compound & functional & remark & E_segr vs the solute in its ground-state site in bulk Mo (<0 = bound) [eV] \\
\hline
Cl diffusion along the Σ7 (321)[-111] symmetric tilt grain boundary in bcc Mo & DFT (PBEsol) & the same calculation in r2SCAN missed its lab check & -1.95 \\